DFT-r2SCAN gives the Σ13(431)[-111] STGB in bcc Mo (remark: not checked against measurements) a work of separation of 4.53 J/m². RPBE//r2SCAN+rVV10 predicts that the etch step (*O)2SiF2 + HF(g) + H2O(g) → (*O)SiF3 + *OH + H2O(g) (HF breaking the Si-O back bond, with H2O as the proton's relay; once the site has reacted with 1 HF) on α-cristobalite SiO2(101) with 4.9 F per nm² (1.63 nm² cell) (remark: not checked against measurements) has a co-adsorption energy of both molecules before reaction (negative if bound) of -0.31 eV, a reaction energy (from the separated reactants to the separated products) of 0.13 eV, a reaction energy (from the separated reactants to the separated products, at the best site found) of -0.29 eV and a reaction energy (from the separated reactants to the adsorbed products, before desorption) of -0.03 eV. DFT-r2SCAN gives ordered Fe-for-Al substitution (1 per 8 Al sites) in AlN [P63mc] (wurtzite, charge-neutral Al7FeN8 supercell, space group P3m1, (10-10)[-12-10] shear, other stress components relaxed) a distance between the Al-N neighbours that the load stretches most (at 17.5% shear strain) of 1.930 Å, a distance between the Al-N neighbours that the load stretches most (at 21% shear strain) of 1.937 Å, a distance between the Al-N neighbours that the load stretches most (at 22.9% shear strain) of 1.941 Å, a distance between the Al-N neighbours that the load stretches most (at 24.5% shear strain) of 1.944 Å, a distance between the Al-N neighbours that the load stretches most (at 26.2% shear strain) of 1.948 Å and a distance between the Al-N neighbours that the load stretches most (at 28% shear strain) of 1.954 Å. r2SCAN on r2SCAN+rVV10 geometries gives a surface O atom (bonded to Mo of the adsorbate; 1.6 Å above the adsorbate-free surface's top heavy atom) beside reacted MoF6 (turned into F6MoO (with O from the slab, on Al)) on amorphous Al2O3 surface with F at an areal density of 7.2 atoms/nm² (adsorbed at a surface density of 0.90 × 10¹⁴ per cm²) (remark: one small patch, and a learned potential made the glass; the surface is metastable, as it has a lower form; other products may be lower; less sure, as electrons probably drifted into a level that the hole pulls down) a Bader charge of O (with the core hole, counting its charge) of -0.39 e. HISS predicts that N-decorated O vacancy near the interface of amorphous Al2O3 on amorphous InGaZn4O7 (a-Al2O3 side of interface 1, d = 5.2 Å) (remark: one site in one model; a nearby site is lower; a lower state of another sort isn't counted; includes a wider rearrangement of the stack; a lower structure may be missing; not checked against measurements) has a binding energy (positive if bound) relative to a free N atom (Fermi level at the VBM of amorphous InGaZn4O7) of -0.16 eV, a binding energy (positive if bound) relative to a free N atom (Fermi level at mid-gap of amorphous InGaZn4O7) of 1.53 eV and a binding energy (positive if bound) relative to a free N atom (Fermi level at the CBM of amorphous InGaZn4O7) of 4.75 eV. HSE06 on r2SCAN geometries predicts that an O atom (bonded to 1 In and 2 Ga; 2.61 Å from the defect) at interstitial H (charge -1; as H on metal; nearest metals In at 1.8 Å, Ga at 1.8 Å, Zn at 2.8 Å, Ga at 3.0 Å and In at 3.1 Å) in amorphous InGaZnO_x (In/Ga/Zn molar ratio 2/3/1) (remark: such values missed their lab check; a learned potential made the glass; usually not the lowest form at this charge) has a quadrupole coupling C_Q of ¹⁷O of 5.20 MHz. RPBE gives Cr on Si's site in CoSi2 [Fm-3m] (remark: not checked against measurements) a formation energy relative to that of Cr's most stable site (extreme Co-rich limit, where a native defect costs no energy) of 0.77 eV, a formation energy relative to that of Cr's most stable site (extreme Si-rich limit, where a native defect costs no energy) of 1.23 eV and a formation energy relative to that of Cr's most stable site (chemical potentials midway between their two extremes) of 1.00 eV. HSE06-D3(BJ) on r2SCAN+rVV10 geometries predicts that a parallel bilayer of BN midway between Ab Bc and Ab Ca stacking (out-of-plane pressure of 4 GPa, stacking labeled bottom to top, anions in uppercase) (remark: not checked against measurements; sensitive to the layer spacing, which this method didn't relax) has an energy (enthalpy) relative to Ab Bc stacking of 8.76 meV per unit cell.